DFT results

Crystal  Functional  Remark  Harmonic-oscillator adsorption free energy at 10 Pa, 200 °C [eV]  Harmonic-oscillator adsorption free energy at 10 Pa, 300 °C [eV]  Harmonic-oscillator adsorption free energy at 10 Pa, 400 °C [eV]
adsorbed MoO<sub>2</sub>Br<sub>2</sub> on silicon-terminated MoSi<sub>2</sub>(10-11) (hexagonal polymorph)  RPBE//rev-vdW-DF2  the same calculation in rev-vdW-DF2 missed its lab check on binding energies  -0.15  0.14  0.43
PhMe adsorbed on Mo(110)  RPBE//rev-vdW-DF2  the same calculation in rev-vdW-DF2 missed its lab check on binding energies  0.54  0.84  1.13